Simulation summary

Crystal	Space group	Case	Functional	Remark	Result
Ti6Si2C	P-62m	-	DFT-PBEsol	-	volume 13.8 Å³ per atom
CuCaF6	R-3	-1.6% biaxial strain parallel to (0001)	DFT-r2SCAN	doubtful: two programs disagree under PBEsol	lattice constant a 4.936 Å; lattice constant c 14.37 Å; strain normal to the (0001) plane 1.193 %
FeCa2O3	Immm	-	DFT-r2SCAN	not the ground state	highest zone-centre vibration of the computed cell 516.6 cm⁻¹; largest spin moment on one atom 3.553 μB
Sr3AsBr3	Pm-3m	-	DFT-PBEsol	-	bulk modulus 33 GPa